Simulation summary

[optB88-vdW//r2SCAN+rVV10] bare Cu(111), reaction [C4H9S]* + Ta(NMe2)5 → NMe2* + [C4H9S]Ta(NMe2)4 (Ta(NMe2)5 = pentakis(dimethylamido)tantalum) at a full inhibitor layer of butanethiol (bound by BuSH → C4H9S* + ½ H2; 6.1 per nm²), 1.48 nm² cell (remark: not checked against measurements; a surface atom is drawn up, over an unknown barrier; an inhibitor lifts off the surface, over an unknown barrier; includes a rearrangement of the surface; the top may be a constrained point on the way into the layer): transition-state energy (relative to the separated reactants) = 1.98 eV
[ωB97X-D3(BJ)] gaseous PF2Cl, name: chlorodifluorophosphine: P-F distance (center to ligand) = 1.579 Å, P-Cl distance = 2.040 Å, Cl-P-F angle = 99 degrees, F-P-F angle = 98 degrees
[transition-state theory on optB88-vdW//r2SCAN+rVV10 (no better than guessing on published processes)] Mo(110) (clean) vs. a-SiO2 (4.1 OH nm⁻²), initial uptake of bis(tert-butylimido)bis(dimethylamido)molybdenum after the inhibitor butylphosphonic acid (100 Pa; a layer with a one-molecule gap in each cell wherever it stays), precursor pressure of 10 Pa (remark: r2SCAN+rVV10 missed its lab check on sticking probabilities; first steps on ideal surfaces, not a film's selectivity; one patch of a glass that a learned potential made; the slab has a lower form; this approach missed its lab check on selectivity; uptake on Mo(110) may be too low; uptake on SiO2 is rough): log10 of the uptake rate on Mo(110) over that on SiO2 (150 °C) = -53.7, log10 of the uptake rate on Mo(110) over that on SiO2 (250 °C) = -43.4
[RPBE on r2SCAN geometries] osmium (P63/mmc), γ-line for a rigid shift of 1/3[-12-10] on the (10-10) plane, 2% in-plane biaxial tension (strain) (remark: not checked against measurements): unstable stacking fault energy (relaxed only along the normal) = 1555 mJ/m²
[LAK on r2SCAN geometries] low-density a-InGaZnO4 model with ρ = 5.53 g·cm⁻³, interstitial H (charge 0; as H on metal; nearest metals Zn at 1.8 Å, In at 2.4 Å, Zn at 2.5 Å, In at 2.9 Å and Ga at 3.2 Å) (remark: not checked against measurements; a learned potential made the glass; this form is never the stable one in HSE06): standard deviation of the whole ESR pattern from In, Ga and H hyperfine splittings = 21.2 mT, standard deviation of the whole ESR pattern from In, Ga and H hyperfine splittings (without the nucleus that adds most) = 11.3 mT, participation ratio of the spin (as a share of a cell of about 170 atoms) = 0.028
[r2SCAN + T-matrix and Boltzmann transport] alpha-alumina (R-3c), Sc_Al defect, neutral point defects, number density 1·10²⁰ cm⁻³ (remark: this method missed its lab check): mean phonon-defect scattering rate from the force-constant change alone (2 THz) = 0.16 ns⁻¹, mean phonon-defect scattering rate from the force-constant change alone (3 THz) = 0.85 ns⁻¹, mean phonon-defect scattering rate from the force-constant change alone (4 THz) = 3.0 ns⁻¹, mean phonon-defect scattering rate from the force-constant change alone (6 THz) = 30 ns⁻¹, mean phonon-defect scattering rate from the force-constant change alone (8 THz) = 79 ns⁻¹, mean phonon-defect scattering rate from the force-constant change alone (12 THz) = 75 ns⁻¹
[ωB97M-V//ωB97X-D3(BJ)] formation of the CO⁺/RuF⁻ ion pair in electron collisions with free RuF(CO) molecules (remark: not checked against measurements): thermochemical threshold energy at 0 K = 14.76 eV
[ωB97X-D3(BJ)] gaseous RuCpEt(CO)2⁺, doublet, cation of: dicarbonyl(cyclopentadienyl)(ethyl)ruthenium: Hirshfeld charge on the Ru atom = 0.43 e, Hirshfeld charge on the cyclopentadienyl ligand = 0.32 e, Hirshfeld charge on the ethyl ligand = 0.02 e, Hirshfeld charge on each carbonyl ligand = 0.11 e, Hirshfeld spin population on the Ru atom = 0.61, Hirshfeld spin population on the cyclopentadienyl ligand = 0.17
[binary-encounter-Bethe (BEB) theory on Hartree-Fock orbitals with an ωB97M-V threshold] gaseous Hf(OH)4, name: tetrahydroxohafnium (remark: not checked against measurements; Hartree-Fock's electronic state may differ from DFT's): total electron-impact ionization cross section at 12 eV = 0.125 Å², total electron-impact ionization cross section at 15 eV = 0.933 Å², total electron-impact ionization cross section at 20 eV = 3.02 Å², total electron-impact ionization cross section at 30 eV = 6.41 Å², total electron-impact ionization cross section at 50 eV = 9.60 Å², total electron-impact ionization cross section at 70 eV = 10.8 Å²
[transition-state theory on r2SCAN+rVV10] bare molybdenum(110), reaction Mo(NtBu)2(NMe2)2 → Mo(NtBu)(NMe2)2* + NtBu* (Mo(NtBu)2(NMe2)2 = bis(tert-butylimido)bis(dimethylamido)molybdenum) at a full inhibitor layer of trimethoxy(propyl)silane (bound by Si(nPr)(OMe)3 → SiC5H13O2* + CH2O* + ½ H2; 2.0 per nm²), at a gas pressure of 10 Pa, in a 1.54 nm² simulation cell (remark: not checked against measurements; from a constrained structure, not a true saddle; its electronic state is in doubt; with estimated vibrations): log10 of the prefactor of the reaction from the adsorbed state in s⁻¹ (250 °C) = 9.5, log10 of the rate constant of the reaction from the adsorbed state in s⁻¹ (250 °C) = -56.0
[HISS] O-deficient site (V_O) with 2 H added, close to the a-Al2O3/a-InGaZnO4 interface, 6.4 Å from interface 1 on the amorphous InGaZnO4 side (remark: one site in one model; the glass itself may hold the carrier; the passivant doesn't stay bonded at the defect; includes a wider rearrangement of the stack; its depth differs with its charge; the same calculation in HSE06 missed its lab check): transition level above valence band of amorphous InGaZnO4 (+4/+2) = 2.88 eV
[HSE] Hf0.5Zr0.5O2 (polar orthorhombic Pca2₁) doped with Mg on 3.12% of the cation sublattice and charge-balanced by vacancies on 1.56% of O sites, cell and ions relaxed to zero stress, single Zr16Hf15MgO63 SQS cell, single-domain state, 1 along the long axis, 3 along P measured from the fluorite phase (remark: not checked against measurements): piezoelectric constant d33 = -1.3 pm/V, piezoelectric constant d31 = -4.0 pm/V, piezoelectric constant d32 = -2.2 pm/V, piezoelectric constant d15 = -3.9 pm/V, piezoelectric constant d24 = 6.5 pm/V, piezoelectric constant d33,f of a clamped film (along c) = -3.00 pm/V
[a collision-limit estimate on CCSD(T)//PBE0-D3(BJ)] the gas-phase reaction B(allyl)Cl2 → BCl2 + allyl (remark: not checked against measurements; the program warned about an electronic state): log10 of an upper bound on the high-pressure rate constant in s⁻¹ (200 °C) = -22.4, log10 of an upper bound on the high-pressure rate constant in s⁻¹ (300 °C) = -15.2, log10 of an upper bound on the high-pressure rate constant in s⁻¹ (400 °C) = -10.2
[r2SCAN+rVV10] a-SiO2 surface with OH coverage of 4.1 nm⁻², etch step (*O)3SiF + CHF3(g) → (*O)2SiF2 + *OCHF2 (CHF3 breaking the Si-O back bond), at the Si atom initially bonded to one F (1.58 Å) and three O (1.60, 1.61, 1.63 Å), 1.63 Å bond cleaved, 1.45 nm² surface cell (remark: this method missed its lab check on barriers; one patch of a glass that a learned potential made; one site of one small amorphous model; the reference surface relaxed to a lower form; the saddle may be that of another motion; the surface is metastable, as it has a lower form): activation barrier (from the adsorbed state) = 2.38 eV, transition-state energy (relative to the separated reactants) = 1.98 eV, reverse barrier = 3.44 eV, overall barrier (largest rise from any state to a later one) = 2.38 eV
[ωB97X-D3(BJ)] gas-phase ligand exchange between VCl4 and Al(CH3)3 to form V(CH3)Cl3 and Al(CH3)2Cl: V-Cl distance (reacting bond in the first reactant) = 2.12 Å, V-Cl Mayer bond order (reacting bond in the first reactant) = 1.20, Hirshfeld charge on the V in the first reactant = 0.34 e, Al-C distance (reacting bond in the second reactant) = 1.96 Å, Al-C Mayer bond order (reacting bond in the second reactant) = 1.05, Hirshfeld charge on the Al in the second reactant = 0.59 e
[rev-vdW-DF2] surface reaction RhF6(ads) + AlCl3(ads) → RhF5(ads) + AlCl3F(ads) on Al/Rh-terminated RhAl(110) (remark: this method puts whole depositions too far uphill): reaction energy (each species adsorbed separately) = -3.80 eV